Relaxed structures from a DFT study of interstitial In near the interface of amorphous HfO2 on amorphous InGaZn4O7

They can include metastable forms and reference structures, such as a clean host or a free molecule. Learned potentials proposed many of the starting structures, and made any amorphous part.

A periodic cell (Ga11Hf40In12O157Zn44, charge +3), relaxed in r2SCAN:
264
Lattice="11 0 0 0 11 0 0 0 26.5684" pbc="T T T"
O 4.395 8.542 0.083
O 2.984 6.393 0.59
O 0.014 7.152 0.576
In 1.476 2.539 0.854
O 9.69 9.505 0.949
O 6.707 8.99 1.01
Zn 0.098 10.83 1.083
Zn 7.321 7.163 1.228
O 1.874 9.967 1.172
O 6.142 5.613 1.276
Zn 2.874 8.35 1.406
Zn 5.879 1.803 1.468
O 1.253 4.488 1.462
O 5.134 10.996 1.573
In 7.956 10.507 1.682
O 10.826 1.594 2.026
Zn 4.396 5.996 1.998
Zn 3.263 0.038 2.123
Zn 10.168 7.918 2.232
O 7.75 1.453 2.373
O 2.604 1.844 2.464
O 5.326 3.325 2.494
Zn 5.485 9.144 2.643
O 8.865 4.141 2.663
Zn 6.894 4.388 2.685
Ga 9.264 2.377 2.799
O 8.422 7.275 2.827
O 4.161 7.797 2.848
Zn 1.431 5.177 3.222
O 3.414 5.417 3.608
O 0.093 6.521 3.648
O 7.019 9.956 3.637
Zn 0.953 1.856 3.719
In 3.712 3.223 3.732
O 10.261 9.191 3.925
O 3.966 10.557 3.969
In 9.019 5.712 4.14
Zn 5.756 0.279 4.37
O 1.696 3.531 4.423
O 9.946 1.888 4.523
O 7.053 4.898 4.598
Ga 3.563 7.029 4.629
O 2.166 8.366 4.556
Zn 8.217 8.743 4.559
Zn 10.153 10.955 4.739
Ga 0.39 7.959 4.782
O 5.02 2.085 5
O 1.271 0.31 5.075
Ga 2.73 10.032 5.165
Zn 6.37 3.376 5.479
O 8.262 7.192 5.694
O 5.045 7.403 5.655
Zn 1.043 4.694 5.913
O 10.047 4.961 5.858
Zn 9.563 3.072 6.121
Zn 6.505 6.159 6.082
O 8.877 10.367 6.089
O 2.391 6.102 6.235
O 5.99 10.866 6.364
Ga 1.187 1.359 6.63
O 0.091 7.931 6.585
O 7.761 2.42 6.718
Zn 5.367 8.995 6.701
Zn 4.671 1.331 6.753
Ga 7.679 0.502 6.911
O 0.468 3.004 6.92
O 5.356 4.516 6.875
O 3.296 9.49 6.87
In 9.47 6.565 7.33
O 2.856 1.133 7.383
Zn 10.199 9.565 7.365
Zn 3.705 5.291 7.467
Zn 1.984 7.662 7.549
O 0.098 0.302 7.683
O 7.652 5.495 7.972
O 6.36 8.333 8.294
In 6.593 3.642 8.407
Ga 2.674 10.463 8.448
O 5.229 2.023 8.499
O 7.706 0.265 8.723
Zn 0.659 3.886 8.713
O 10.729 5.586 8.717
O 9.409 8.384 8.746
O 3.496 6.891 8.822
O 1.473 9.092 8.837
O 2.623 4.146 8.879
Zn 3.324 2.354 9.202
Ga 0.25 0.928 9.419
Zn 4.644 8.359 9.372
Zn 5.765 0.531 9.584
In 6.748 6.452 9.571
O 4.21 10.249 9.573
O 2.054 0.78 9.818
O 10.681 2.598 9.797
In 7.716 9.341 9.764
O 5.365 4.891 10.051
In 10.953 8.942 10.293
Zn 8.288 1.333 10.397
O 7.371 3.093 10.394
In 3.313 5.51 10.43
Ga 10.303 5.92 10.445
O 10.121 10.886 10.373
O 6.063 8.004 10.796
O 8.447 6.119 10.857
O 4.071 2.087 11.055
O 0.538 7.117 11.094
O 6.911 10.976 11.072
Zn 5.578 3.333 11.353
O 8.95 8.886 11.479
In 3.348 10.974 11.5
Zn 8.45 4.242 11.561
Zn 10.77 2.614 11.749
O 10.439 4.546 11.697
O 1.612 9.793 11.93
O 2.302 4.603 12.068
O 3.728 6.877 12.093
Zn 2.086 7.949 12.146
Zn 9.444 10.628 12.234
O 9.089 1.589 12.275
Zn 2.715 2.674 12.349
Zn 8.337 7.392 12.487
Ga 5.188 7.949 12.479
O 4.726 9.728 12.586
Zn 6.411 10.754 12.913
O 1.015 1.804 12.963
Zn 0.611 5.442 13.007
O 5.154 3.982 13.195
O 6.569 7.063 13.358
O 3.69 0.897 13.478
O 8.211 4.099 13.505
Zn 3.489 5.099 13.625
Zn 1.075 10.851 13.663
O 6.533 1.589 13.778
Ga 8.259 2.26 13.822
Zn 6.529 5.133 13.769
O 1.415 7.107 13.765
O 9.549 6.688 13.86
O 10.231 9.962 13.876
Zn 10.782 8.118 14.302
O 7.168 9.579 14.298
O 2.954 3.197 14.353
Hf 4.773 2.167 14.637
O 10.942 4.267 14.601
Zn 4.101 10.216 14.583
O 4.528 8.182 14.744
Hf 1.142 2.687 14.946
O 2.187 9.732 14.902
O 9.277 1.481 15.155
Hf 9.287 5.251 15.242
Hf 2.595 7.698 15.39
Hf 8.768 10.302 15.363
O 3.081 5.726 15.488
O 7.242 5.855 15.502
Hf 6.528 7.841 15.47
O 0.972 0.883 15.656
O 4.789 0.637 16.019
O 4.99 3.656 16.145
O 8.188 3.707 16.132
O 8.467 8.331 16.137
O 0.668 7.926 16.162
O 7.564 0.397 16.606
O 10.278 9.978 16.625
O 1.817 3.33 16.783
Hf 1.337 10.255 16.849
O 5.385 6.487 16.989
O 5.882 9.056 17.004
Hf 6.559 4.602 17.101
O 9.771 6.017 17.065
Hf 8.723 2.046 17.17
Hf 3.369 4.641 17.168
O 2.95 8.727 17.185
Hf 10.12 8.027 17.45
Hf 5.849 0.011 17.659
O 1.98 0.661 18.113
O 10.204 3.497 18.085
Hf 4.51 7.891 18.145
O 10.157 1.014 18.25
O 7.214 2.773 18.287
Hf 0.91 2.259 18.444
O 3.012 6.225 18.418
O 4.989 4.355 18.649
O 7.662 5.595 18.571
O 0.394 9.348 18.654
O 8.822 8.721 18.971
O 4.782 9.775 19.044
O 7.46 0.202 19.09
O 2.312 3.783 19.13
Hf 9.637 5.154 19.064
O 5.01 1.43 19.182
O 0.203 6.728 19.222
Hf 9.399 10.67 19.567
O 5.771 7.356 19.851
Hf 4.044 3.104 20.076
Hf 1.814 5.65 20.1
In 6.489 5.143 20.179
Hf 7.157 1.917 20.307
Hf 1.059 8.821 20.42
O 0.626 2.004 20.471
O 8.471 3.775 20.468
Hf 7.717 8.016 20.477
O 2.373 10.32 20.648
Hf 4.325 10.941 20.566
O 10.877 4.662 20.691
O 2.716 7.547 20.709
O 8.98 1.245 20.806
O 8.808 6.457 20.889
O 5.809 3.354 21.078
O 10.851 10.377 21.068
O 3.396 4.774 21.221
O 3.321 1.637 21.257
O 6.113 0.524 21.445
O 8.369 9.662 21.407
Hf 10.038 2.834 21.514
Hf 4.659 7.512 21.694
Hf 1.534 0.755 21.906
O 10.919 7.939 22.008
O 4.655 9.502 21.988
O 5.796 5.75 22.067
O 1.325 5.862 22.308
O 6.661 8.072 22.311
Hf 10.094 5.953 22.482
O 7.599 2.554 22.798
O 10.744 1.146 22.947
O 1.535 3.068 22.863
Hf 6.551 10.16 22.866
Hf 9.953 9.963 22.96
Hf 2.756 4.51 23.146
O 1.428 9.695 23.062
O 10.159 4.004 23.169
Hf 6.47 4.129 23.177
O 3.618 7.21 23.335
Hf 1.539 7.637 23.428
O 8.182 5.595 23.454
O 4.542 3.502 23.643
O 8.284 10.943 23.649
O 2.328 0.907 23.846
O 8.916 8.335 23.844
O 5.709 0.594 24.256
Hf 7.219 7.232 24.268
Hf 0.455 2.395 24.549
O 10.938 6.765 24.464
O 6.095 8.951 24.606
Hf 7.696 1.542 24.759
O 2.396 5.681 24.785
Hf 4.027 1.868 24.883
O 10.754 9.805 24.914
Zn 9.142 4.168 24.952
O 5.635 6.01 24.972
O 7.227 3.661 25.104
Hf 1.838 10.383 25.141
O 9.508 2.101 25.155
O 2.188 8.35 25.226
Hf 3.928 7.079 25.438
O 2.371 2.965 25.513
O 10.978 4.125 25.689
Hf 9.909 8.173 25.742
O 3.667 0.052 25.83
O 8.212 7.119 26.027
O 0.815 0.942 26.092
Hf 5.533 10.186 26.183
O 5.131 2.587 26.35
O 7.257 0.398 26.392
Zn 5.897 4.402 26.35
Hf 1.095 5.648 26.398

A periodic cell (Ga11Hf40In12O157Zn44, charge +1), relaxed in r2SCAN:
264
Lattice="11 0 0 0 11 0 0 0 26.5684" pbc="T T T"
O 4.377 8.533 0.056
O 2.965 6.373 0.568
O 10.996 7.144 0.561
In 1.48 2.542 0.819
O 9.676 9.501 0.935
O 6.681 8.991 1.009
O 1.856 9.962 1.124
Zn 0.081 10.837 1.084
O 6.12 5.623 1.249
Zn 7.3 7.168 1.233
O 1.231 4.485 1.422
Zn 2.862 8.349 1.403
Zn 5.855 1.795 1.47
O 5.108 10.994 1.55
In 7.945 10.5 1.687
O 10.815 1.606 1.986
Zn 4.38 5.985 1.993
Zn 3.241 0.032 2.118
Zn 10.158 7.917 2.232
O 7.731 1.459 2.343
O 2.596 1.844 2.429
O 5.293 3.345 2.438
O 8.848 4.148 2.62
Zn 6.875 4.385 2.67
Zn 5.465 9.144 2.672
Ga 9.249 2.384 2.773
O 8.408 7.277 2.809
O 4.143 7.79 2.817
Zn 1.408 5.168 3.197
O 3.393 5.409 3.582
O 0.081 6.526 3.612
O 7.008 9.958 3.63
Zn 0.938 1.853 3.697
In 3.704 3.222 3.729
O 10.258 9.188 3.9
O 3.967 10.543 3.947
In 9.008 5.709 4.121
Zn 5.755 0.291 4.372
O 1.671 3.532 4.386
O 9.934 1.889 4.489
O 2.16 8.364 4.518
O 7.04 4.899 4.568
Ga 3.541 7.006 4.632
Zn 8.214 8.754 4.572
Zn 10.154 10.956 4.715
Ga 0.387 7.955 4.763
O 5.026 2.09 4.977
O 1.264 0.304 5.052
Ga 2.725 10.023 5.152
Zn 6.384 3.378 5.483
O 5.057 7.41 5.597
O 8.264 7.186 5.677
O 10.056 4.96 5.831
Zn 1.051 4.687 5.894
Zn 9.571 3.069 6.105
Zn 6.504 6.16 6.071
O 8.879 10.347 6.061
O 2.41 6.101 6.202
O 5.988 10.867 6.358
Ga 1.19 1.35 6.617
O 0.105 7.926 6.57
Zn 4.677 1.351 6.746
O 7.773 2.409 6.699
Zn 5.368 8.986 6.669
Ga 7.688 0.495 6.884
O 0.472 2.999 6.908
O 5.373 4.521 6.871
O 3.29 9.459 6.853
In 9.483 6.552 7.311
Zn 10.21 9.564 7.34
O 2.861 1.106 7.359
Zn 3.705 5.27 7.457
Zn 1.996 7.66 7.534
O 0.093 0.305 7.682
O 7.687 5.476 7.952
O 6.369 8.313 8.256
In 6.628 3.621 8.392
Ga 2.694 10.451 8.434
O 5.227 2.021 8.506
O 7.73 0.258 8.705
Zn 0.671 3.873 8.7
O 10.749 5.578 8.714
O 9.419 8.385 8.726
O 3.485 6.877 8.813
O 1.487 9.087 8.84
O 2.633 4.134 8.865
Zn 3.335 2.35 9.204
Zn 4.654 8.339 9.316
Ga 0.279 0.924 9.419
Zn 5.808 0.506 9.536
In 6.758 6.428 9.541
O 4.244 10.238 9.55
In 7.716 9.325 9.733
O 2.086 0.775 9.809
O 10.735 2.595 9.843
O 5.372 4.888 10.069
In 10.937 8.921 10.257
Zn 8.315 1.344 10.375
O 7.384 3.089 10.411
In 3.322 5.486 10.422
Ga 10.315 5.891 10.44
O 10.16 10.888 10.395
O 6.079 8.008 10.761
O 8.458 6.113 10.857
O 4.046 2.12 11.09
O 0.535 7.109 11.107
O 6.946 10.985 11.07
Zn 5.585 3.336 11.353
O 8.953 8.884 11.469
In 3.423 10.998 11.47
Zn 8.458 4.239 11.565
O 10.447 4.543 11.731
Zn 10.802 2.605 11.794
O 1.696 9.8 11.912
O 2.292 4.616 12.103
O 3.763 6.858 12.135
Zn 2.126 7.938 12.062
Zn 9.396 10.63 12.215
O 9.106 1.606 12.284
Zn 2.704 2.681 12.406
Ga 5.213 7.973 12.415
Zn 8.338 7.382 12.457
O 4.758 9.746 12.595
Zn 6.432 10.781 12.909
Zn 0.636 5.507 12.987
O 0.993 1.783 13.121
O 5.175 4.001 13.224
O 6.56 7.111 13.373
O 3.725 0.928 13.504
O 8.23 4.132 13.533
Zn 1.094 10.8 13.523
Zn 3.519 5.151 13.616
O 1.427 7.218 13.734
O 6.549 1.609 13.793
Ga 8.268 2.284 13.812
Zn 6.542 5.173 13.774
O 9.546 6.725 13.86
O 10.248 10.008 13.864
Zn 10.771 8.159 14.291
O 7.197 9.622 14.322
O 2.965 3.226 14.386
Hf 4.798 2.223 14.648
O 10.985 4.345 14.637
Zn 4.103 10.29 14.611
O 4.521 8.314 14.822
Hf 1.142 2.775 15.02
O 2.115 9.965 15.013
O 9.275 1.503 15.152
Hf 9.292 5.294 15.242
Hf 2.581 7.795 15.361
Hf 8.809 10.343 15.378
O 3.11 5.85 15.475
O 7.251 5.911 15.522
Hf 6.554 7.911 15.458
O 4.826 0.704 16.056
O 5.024 3.715 16.147
O 8.218 3.748 16.149
O 0.671 7.898 16.142
O 8.498 8.371 16.149
O 0.811 1.272 16.252
O 10.343 10.008 16.611
O 7.621 0.403 16.661
O 1.896 3.536 16.791
O 5.348 6.473 17.007
O 5.93 9.075 17.034
Hf 1.374 10.353 16.973
Hf 6.59 4.626 17.11
O 9.773 6.048 17.072
Hf 8.779 2.079 17.174
Hf 3.449 4.789 17.171
O 2.947 8.773 17.189
Hf 10.16 8.055 17.447
Hf 5.879 0.044 17.682
O 10.236 3.514 18.07
Hf 4.519 7.93 18.136
O 2.149 0.648 18.296
O 10.136 1.017 18.318
Hf 0.985 2.248 18.295
O 7.245 2.767 18.285
O 3.039 6.291 18.492
O 7.676 5.626 18.582
O 0.467 9.341 18.642
O 5.021 4.381 18.669
Hf 9.657 5.169 19.048
O 8.868 8.735 18.995
O 4.77 9.808 19.031
O 2.313 3.794 19.147
O 7.431 0.19 19.15
O 5.04 1.455 19.201
O 0.211 6.743 19.224
Hf 9.37 10.7 19.609
O 5.768 7.389 19.848
Hf 4.037 3.117 20.065
Hf 1.806 5.63 20.136
In 6.525 5.146 20.198
Hf 7.141 1.931 20.336
O 0.625 1.983 20.408
Hf 1.048 8.801 20.441
O 8.487 3.775 20.459
Hf 7.715 8.024 20.47
Hf 4.31 10.956 20.563
O 10.887 4.674 20.669
O 2.377 10.285 20.708
O 2.674 7.53 20.802
O 8.956 1.256 20.863
O 8.784 6.454 20.897
O 5.802 3.374 21.081
O 10.84 10.359 21.07
O 3.315 1.647 21.248
O 3.375 4.748 21.263
O 8.348 9.665 21.424
O 6.088 0.537 21.463
Hf 10.091 2.836 21.466
Hf 4.655 7.507 21.699
Hf 1.513 0.77 21.868
O 10.909 7.898 21.99
O 4.67 9.498 21.961
O 5.784 5.754 22.061
O 1.306 5.811 22.33
O 6.663 8.06 22.31
Hf 10.065 5.95 22.502
O 7.508 2.549 22.825
O 1.455 3.008 22.792
O 10.725 1.116 22.937
Hf 6.551 10.151 22.857
Hf 9.95 9.961 22.974
O 10.122 3.987 23.139
O 1.369 9.652 23.081
Hf 6.422 4.141 23.206
Hf 2.696 4.43 23.17
O 3.635 7.264 23.358
Hf 1.547 7.604 23.415
O 8.168 5.59 23.466
O 4.511 3.478 23.625
O 8.274 10.943 23.654
O 2.325 0.866 23.813
O 8.916 8.325 23.838
O 5.69 0.579 24.248
Hf 7.208 7.234 24.273
Hf 0.411 2.368 24.53
O 10.92 6.756 24.453
O 6.105 8.955 24.6
Hf 7.66 1.54 24.758
O 2.382 5.682 24.752
Hf 4.011 1.824 24.851
Zn 9.118 4.162 24.945
O 5.625 5.989 24.942
O 10.719 9.828 24.935
O 9.48 2.096 25.148
O 7.209 3.661 25.127
Hf 1.816 10.357 25.136
O 2.146 8.32 25.232
O 2.347 2.983 25.408
Hf 3.921 7.059 25.436
O 10.964 4.125 25.646
Hf 9.896 8.177 25.747
O 3.647 0.031 25.813
O 8.197 7.13 26.026
O 0.815 0.951 26.067
Hf 5.52 10.178 26.188
O 5.096 2.558 26.322
O 7.243 0.385 26.383
Zn 5.872 4.366 26.382
Hf 1.077 5.653 26.371

A periodic cell (Ga11Hf40In12O157Zn44, charge +3), relaxed in HSE06:
264
Lattice="11 0 0 0 11 0 0 0 26.5684" pbc="T T T"
O 4.402 8.553 0.06
O 2.989 6.407 0.567
O 0.024 7.165 0.574
In 1.489 2.557 0.844
O 6.711 8.996 1.004
O 9.693 9.52 0.96
Zn 0.102 10.851 1.075
Zn 7.334 7.167 1.224
O 1.882 9.99 1.153
O 6.14 5.622 1.278
Zn 5.898 1.804 1.448
O 1.264 4.501 1.436
Zn 2.875 8.365 1.371
O 5.134 0 1.562
In 7.952 10.509 1.669
O 10.848 1.617 2.022
Zn 4.394 6.034 1.99
Zn 3.266 0.065 2.121
Zn 10.178 7.92 2.239
O 7.784 1.445 2.351
O 2.614 1.873 2.448
O 5.346 3.31 2.499
Zn 5.481 9.164 2.63
O 8.869 4.141 2.676
Zn 6.895 4.399 2.69
Ga 9.28 2.382 2.788
O 8.435 7.266 2.83
O 4.144 7.824 2.838
Zn 1.446 5.184 3.199
O 3.429 5.431 3.602
O 7.02 9.96 3.629
Zn 0.967 1.874 3.72
In 3.727 3.235 3.717
O 0.104 6.521 3.659
O 10.27 9.19 3.94
O 3.956 10.575 3.972
In 9.027 5.708 4.143
Zn 5.748 0.276 4.386
O 1.72 3.549 4.408
O 9.959 1.896 4.511
Zn 8.227 8.727 4.527
O 7.064 4.9 4.6
Ga 3.566 7.042 4.624
O 2.167 8.372 4.583
Zn 10.158 10.963 4.746
Ga 0.393 7.955 4.794
O 5.013 2.113 5.007
O 1.281 0.327 5.083
Ga 2.731 10.042 5.172
Zn 6.374 3.39 5.503
O 5.049 7.425 5.637
O 8.272 7.189 5.695
Zn 1.052 4.693 5.903
O 10.051 4.965 5.856
Zn 9.576 3.072 6.114
Zn 6.504 6.174 6.061
O 8.884 10.399 6.097
O 2.401 6.102 6.24
O 5.995 10.884 6.37
Ga 1.198 1.36 6.645
O 0.085 7.928 6.592
O 7.77 2.429 6.729
Zn 5.364 9.003 6.716
Zn 4.673 1.352 6.759
Ga 7.68 0.517 6.921
O 0.483 3.006 6.92
O 5.379 4.544 6.898
O 3.302 9.511 6.875
In 9.47 6.558 7.328
O 2.863 1.136 7.394
Zn 10.186 9.569 7.358
Zn 3.711 5.303 7.486
Zn 1.987 7.662 7.558
O 0.121 0.296 7.696
O 7.672 5.498 8.007
O 6.356 8.339 8.311
In 6.601 3.661 8.421
O 5.244 2.044 8.504
Ga 2.68 10.467 8.461
O 7.706 0.263 8.729
Zn 0.664 3.895 8.719
O 10.722 5.592 8.725
O 9.396 8.393 8.742
O 3.499 6.893 8.837
O 1.483 9.095 8.848
O 2.632 4.156 8.906
Zn 3.333 2.359 9.212
Ga 0.271 0.924 9.428
Zn 4.648 8.359 9.396
Zn 5.766 0.532 9.576
In 6.763 6.46 9.583
O 4.213 10.253 9.587
O 2.071 0.781 9.823
O 10.712 2.592 9.805
In 7.711 9.348 9.768
O 5.379 4.909 10.063
In 10.932 8.94 10.258
Zn 8.279 1.339 10.411
O 7.375 3.105 10.398
In 3.336 5.519 10.443
Ga 10.301 5.931 10.449
O 10.147 10.882 10.38
O 6.088 8.007 10.8
O 8.452 6.122 10.867
O 4.075 2.089 11.066
O 0.513 7.148 11.092
O 6.915 10.983 11.07
Zn 5.579 3.339 11.358
O 8.944 8.895 11.466
In 3.363 10.982 11.512
Zn 8.466 4.249 11.565
O 10.455 4.557 11.692
Zn 10.776 2.618 11.755
O 3.726 6.934 12.042
O 1.639 9.83 11.955
O 2.332 4.627 12.088
Zn 2.071 7.972 12.135
Zn 9.465 10.623 12.232
O 9.096 1.594 12.28
Zn 2.73 2.687 12.368
Zn 8.34 7.403 12.488
Ga 5.193 7.963 12.472
O 4.74 9.74 12.594
Zn 6.413 10.772 12.916
O 1.026 1.83 12.98
Zn 0.618 5.451 13.017
O 5.164 3.995 13.207
O 6.564 7.08 13.364
O 3.717 0.91 13.484
O 8.219 4.104 13.509
Zn 3.495 5.082 13.661
Zn 1.083 10.86 13.673
O 6.544 1.603 13.785
Ga 8.267 2.268 13.823
Zn 6.544 5.147 13.776
O 1.423 7.126 13.764
O 9.549 6.696 13.869
O 10.231 9.974 13.887
Zn 10.783 8.126 14.312
O 7.182 9.597 14.308
O 2.965 3.194 14.377
Hf 4.788 2.178 14.649
O 10.947 4.279 14.612
Zn 4.103 10.227 14.594
O 4.528 8.193 14.757
O 2.192 9.751 14.928
Hf 1.145 2.696 14.956
O 9.268 1.497 15.166
Hf 9.289 5.262 15.251
Hf 2.594 7.713 15.392
Hf 8.776 10.315 15.381
O 3.079 5.743 15.503
O 7.249 5.872 15.508
Hf 6.536 7.862 15.468
O 0.964 0.901 15.673
O 4.806 0.655 16.028
O 8.188 3.727 16.142
O 8.477 8.347 16.143
O 4.996 3.676 16.153
O 0.668 7.939 16.165
O 7.579 0.409 16.627
O 10.284 9.987 16.642
O 1.817 3.345 16.79
Hf 1.338 10.265 16.859
O 5.397 6.499 16.996
O 5.889 9.071 17.006
Hf 6.562 4.622 17.105
O 9.766 6.031 17.077
Hf 8.728 2.067 17.178
Hf 3.372 4.652 17.177
O 2.954 8.728 17.189
Hf 10.127 8.039 17.459
Hf 5.86 0.026 17.667
O 1.979 0.672 18.119
O 10.208 3.506 18.084
Hf 4.524 7.909 18.137
O 10.153 1.03 18.262
O 7.218 2.784 18.293
Hf 0.913 2.268 18.442
O 3.022 6.233 18.428
O 7.659 5.602 18.589
O 4.99 4.366 18.653
O 0.41 9.345 18.657
O 8.833 8.735 18.984
O 4.785 9.792 19.039
O 7.461 0.217 19.105
O 2.323 3.791 19.124
Hf 9.635 5.16 19.073
O 5.014 1.441 19.189
O 0.209 6.728 19.227
Hf 9.396 10.687 19.579
O 5.78 7.381 19.853
Hf 4.045 3.111 20.079
Hf 1.821 5.663 20.097
In 6.468 5.155 20.167
Hf 7.162 1.932 20.314
Hf 1.066 8.835 20.427
O 0.635 2.01 20.469
O 8.487 3.777 20.47
Hf 7.729 8.023 20.486
Hf 4.333 10.953 20.566
O 10.885 4.67 20.688
O 2.714 7.552 20.722
O 2.384 10.325 20.666
O 8.982 1.257 20.818
O 8.823 6.466 20.884
O 5.814 3.372 21.07
O 10.855 10.384 21.07
O 3.385 4.767 21.225
O 3.326 1.642 21.254
O 6.113 0.537 21.446
O 8.375 9.671 21.414
Hf 10.053 2.842 21.508
Hf 4.67 7.527 21.693
Hf 1.538 0.765 21.909
O 5.796 5.762 22.045
O 10.931 7.944 22.009
O 4.677 9.513 21.979
O 1.326 5.866 22.31
O 6.671 8.079 22.313
Hf 10.103 5.958 22.47
O 7.572 2.564 22.805
O 10.75 1.15 22.948
O 1.525 3.064 22.858
Hf 6.561 10.172 22.863
Hf 9.962 9.98 22.967
Hf 2.745 4.506 23.144
O 1.416 9.705 23.068
O 10.153 4.015 23.155
Hf 6.468 4.15 23.174
O 3.622 7.24 23.33
O 8.185 5.617 23.446
Hf 1.543 7.644 23.425
O 4.539 3.52 23.638
O 8.289 10.958 23.65
O 2.336 0.911 23.843
O 8.928 8.359 23.856
O 5.717 0.604 24.254
Hf 7.237 7.252 24.272
Hf 0.452 2.403 24.548
O 10.946 6.782 24.467
O 6.114 8.969 24.598
Hf 7.691 1.558 24.75
O 2.401 5.701 24.767
Hf 4.031 1.877 24.876
Zn 9.145 4.178 24.942
O 10.763 9.822 24.926
O 5.643 6.032 24.957
O 9.505 2.121 25.147
O 7.229 3.68 25.095
Hf 1.844 10.395 25.143
O 2.191 8.362 25.219
Hf 3.932 7.093 25.42
O 2.375 2.978 25.499
O 10.987 4.14 25.673
Hf 9.923 8.189 25.747
O 3.678 0.066 25.818
O 8.231 7.128 26.026
O 0.825 0.966 26.087
Hf 5.54 10.197 26.176
O 5.135 2.599 26.336
Zn 5.901 4.417 26.343
O 7.253 0.414 26.389
Hf 1.099 5.664 26.378
